| Formula | System | Method | Remark | Relative enthalpy ΔH at 298 K (isolated reactants taken as zero) [kJ/mol] |
|---|---|---|---|---|
| an intermediate of the gas-phase oxidative addition Ru(CH2CHCH2)2 + N2H4 → Ru(CH2CHCH2)2(NH2)2 | singlet, with both the old and the new bonds | PW6B95-D3(BJ)//ωB97X-D3(BJ) | not checked against measurements | -83.0 |